Computed values

DFT (r2SCAN) predicts that a (11-20) slab of hexagonal lanthanum gold silicide (LaAuSi) (P-6m2) (t_film = 6.5 Å) has a near-Fermi-level density of states (DOS, window half-width ≈ 0.2 eV) of 0.571 states/eV per atom.
DFT (r2SCAN) predicts that a (010)-oriented orthorhombic ordered Hg0.6Zn0.4Te surface (Imm2) (t_film = 11.2 Å) has a computed bandgap energy of 1.14 eV.
HISS gives monoclinic S2 Sb6 Se2 Te5 (C2/m) a computed bandgap energy of 0.69 eV.
DFT (PBEsol) predicts that rhombohedral rubidium chromium selenide (RbCrSe2) (R-3m) has a lowest zone-centre optic mode frequency (negative when imaginary) of 75.53 cm⁻¹.
vdW-DF-cx gives a Fe_Pt center (site 1 of 2) in trigonal vanadium platinum sulfide (VPt3S8) (P-3m1) (1 out of 9) (remark: doubtful: it includes the strain energy of another functional's geometry) a substitution energy E_sub of 0.12 eV.
PET-OMAD-S (machine-learned potential) gives a Si_Ga center in hexagonal Au-Ga-Sn compound Au2Ga2Sn (P63/mmc) (1 out of 12) a substitution energy E_sub of 0.46 eV.
hybrid DFT (HSE06) predicts that a (100) slab of orthorhombic barium nickel silicide (BaNi2Si) (Pmmn) (t_film = 10.0 Å) has a computed bandgap energy of 0.00 eV.
r2SCAN+SOC predicts that orthorhombic zirconium titanium nitride (Zr2TiN) (Immm) has a mean atomic volume of 16.9 Å3/atom.
MS-B86bl gives a (001) slab of orthorhombic silver zinc fluoride (Ag2ZnF5) (Cmcm) (t_film = 5.3 Å) a computed bandgap energy of 0.00 eV.
r2SCAN+SOC gives a (100)-oriented orthorhombic W-Pd compound WPd3 surface (Pmmn) (t_film = 9.0 Å) a near-Fermi-level density of states (DOS, window half-width ≈ 0.2 eV) of 0.772 states/eV per atom.
DFT (r2SCAN) predicts that a neutral V_Zn center (next to 3 Pd, 4 Pt and 1 Zn) in trigonal Pt-Pd-Zn compound Pt3Pd2Zn4 (P-3m1) (relative to the pure elements, supercell of 36 atoms) has an energy of formation of 1.80 eV.
DFT (r2SCAN) predicts that tetragonal lithium beryllium antimonide (LiBeSb) (P4/nmm) has a computed bandgap energy of 0.89 eV.